Calculations on hexagonal GaYO3 in P63cm with DFT (r2SCAN) yield a κ_L along the highest-κ direction at room temperature (r2SCAN, BTE) of 14.66 W m-1 K-1.
Calculations on monoclinic Ga2Cu2TeS3 in C2 with DFT (r2SCAN) yield a κ_L along the highest-κ direction at room temperature (r2SCAN, BTE) of 8.62 W m-1 K-1 and a lattice thermal conductivity enhancement on isotopic purification at room temperature (r2SCAN) of 0.94 %.
With r2SCAN+rVV10, we obtain for CdSiP2 in I-42d a κ_L along the highest-κ direction at room temperature (r2SCAN, BTE) of 13.22 W m-1 K-1 and a gain in phonon thermal conductivity at room temperature on removing isotope scattering (r2SCAN with a dispersion correction) of 2.9 %.
With DFT (r2SCAN), we obtain for tetragonal HfCu4Se4 in I-42m a κ_L along the highest-κ direction at room temperature (r2SCAN, BTE) of 2.42 W m-1 K-1.
Calculations on tetragonal SnHgCuAgS4 in I-4 (temperature: 300) with DFT (r2SCAN) (remark: without scattering by electrons) yield a κ_L along the highest-κ direction at room temperature (r2SCAN, BTE) of 0.80 W m-1 K-1, a κ_L (avg., isotopically pure, 300 K, r2SCAN-BTE) of 0.79 W m-1 K-1, a r2SCAN phonon thermal conductivity in the a direction at room temperature from Boltzmann transport theory of 0.80 W m-1 K-1, a lattice thermal conductivity along the b axis at room temperature (BTE, r2SCAN) of 0.80 W m-1 K-1 and a κ_ph ∥ c (300 K, BTE, r2SCAN) of 0.77 W m-1 K-1.
With DFT (r2SCAN), we obtain for perovskite samarium scandate a κ_L along the highest-κ direction at room temperature (r2SCAN, BTE) of 4.93 W m-1 K-1.
Calculations on orthorhombic InBiBa2S5 in Cmc21 with r2SCAN+rVV10 yield a κ_L along the highest-κ direction at room temperature (r2SCAN, BTE) of 2.80 W m-1 K-1.
With r2SCAN+rVV10, we obtain for tetragonal HgCu2GeTe4 in I-4 (temperature: 300) (remark: without scattering by electrons) a κ_L along the highest-κ direction at room temperature (r2SCAN, BTE) of 2.35 W m-1 K-1, a κ_L (avg., isotopically pure, 300 K, r2SCAN-BTE) of 2.26 W m-1 K-1, a r2SCAN phonon thermal conductivity in the a direction at room temperature from Boltzmann transport theory of 2.35 W m-1 K-1, a lattice thermal conductivity along the b axis at room temperature (BTE, r2SCAN) of 2.35 W m-1 K-1 and a κ_ph ∥ c (300 K, BTE, r2SCAN) of 2.01 W m-1 K-1.
Calculations on La3YSc4O12 in Pm with DFT (r2SCAN) yield a κ_L along the highest-κ direction at room temperature (r2SCAN, BTE) of 4.18 W m-1 K-1.
Calculations on 27R-silicon carbide in R3m with DFT (r2SCAN) yield a κ_L along the highest-κ direction at room temperature (r2SCAN, BTE) of 398.86 W m-1 K-1.
With DFT (r2SCAN), we obtain for tetragonal TaCu2AgS4 in P-42m a κ_L along the highest-κ direction at room temperature (r2SCAN, BTE) of 3.74 W m-1 K-1.
Calculations on zinc blende magnesium telluride with DFT (r2SCAN) yield a κ_L along the highest-κ direction at room temperature (r2SCAN, BTE) of 18.13 W m-1 K-1 and a lattice thermal conductivity enhancement on isotopic purification at room temperature (r2SCAN) of 6.1 %.